Calculated properties

1. In₂Se₅ (space group Cc), uniaxially strained by -3% along [100]: MACE-MPA-0+D3(BJ) (machine-learned potential) E_strain 3.790 meV atom⁻¹, uniaxial stress (+ tensile, − compressive) -1.479 GPa
2. CrTe2 (space group Pnnm), +1% biaxial strain in the (001) plane, other dimensions held: MACE-MPA-0 (machine-learned potential) (remark: not the ground state) E_strain 2.202 meV atom⁻¹, mean biaxial stress (tension positive) 1.346 GPa
3. sigma-Ta₂Al (space group P4₂/mnm), -1.2% (001) biaxial strain: SevenNet-0 (machine-learned potential) E_strain 3.727 meV atom⁻¹, mean biaxial stress (tension positive) -2.945 GPa
4. Ba₃Cu₆SiGe₂ (space group C2/m), +2.25% (001) biaxial strain: SevenNet-0 (machine-learned potential) E_strain 8.005 meV atom⁻¹, mean biaxial stress (tension positive) 2.492 GPa
5. In₅As₃S₃ (space group Pmm2), +1.2% (010) biaxial strain: DFT-r2SCAN E_strain 1.996 meV atom⁻¹, mean biaxial stress (tension positive) 0.964 GPa
6. CuGaSnSe₄ (space group I4̄), (001) biaxial strain, ε_∥ = +2%, ε_⊥ = 0: PET-OMat-S (machine-learned potential) E_strain 4.064 meV atom⁻¹, mean biaxial stress (tension positive) 1.202 GPa
7. W4Se5Te3 (space group P3m1), +1% biaxial strain in the (0001) plane: r2SCAN+D3(BJ) E_strain 2.644 meV atom⁻¹, mean biaxial stress (tension positive) 1.922 GPa
8. C₄Cl₃CoO₄Si (space group R3), uniaxially strained by -1.5% along [112̄0]: r2SCAN+D3(BJ) E_strain 0.070 meV atom⁻¹, uniaxial stress (+ tensile, − compressive) -0.070 GPa
9. beta-acetonitrile (C2H3N) (space group Cmc21), +4.5% uniaxial strain along [010]: rVV10 E_strain 0.968 meV atom⁻¹, uniaxial stress (+ tensile, − compressive) 0.678 GPa
10. RhNi₇ (space group Fm3̄m), (001) biaxial strain, ε_∥ = -2.4%, ε_⊥ = 0: DFT-PBEsol E_strain 21.97 meV atom⁻¹, mean biaxial stress (tension positive) -13.73 GPa
11. Ag₃Sn (space group P6₃/mmc), (101̄0) biaxial strain, ε_∥ = +1.6%, ε_⊥ = 0: DFT-r2SCAN E_strain 5.509 meV atom⁻¹, mean biaxial stress (tension positive) 2.807 GPa
12. ferrous pyrophosphate (space group C2/m), +1% [010] uniaxial strain, lateral dimensions fixed: MACE-MPA-0 (machine-learned potential) (remark: doubtful: it relaxed to a cell whose proportions differ from the given one's by over 8%) E_strain 0.637 meV atom⁻¹, uniaxial stress (+ tensile, − compressive) 1.767 GPa
13. Pt₃Te₂ (space group R32), -1.5% (112̄0) biaxial strain: PET-OMat-S (machine-learned potential) E_strain 4.403 meV atom⁻¹, mean biaxial stress (tension positive) -2.241 GPa
14. powellite (calcium molybdate), +6.75% [110]/[001] shear strain: DFT-r2SCAN E_strain 6.924 meV atom⁻¹, shear component of the stress tensor 2.486 GPa
15. BaCaTi₂O₆ (space group Pmm2), +1.2% (100) biaxial strain: DFT-r2SCAN E_strain 2.071 meV atom⁻¹, mean biaxial stress (tension positive) 2.213 GPa
16. C14 Laves phase URe₂, +3% [0001] uniaxial strain, lateral dimensions fixed: DFT-r2SCAN (remark: doubtful) E_strain 15.73 meV atom⁻¹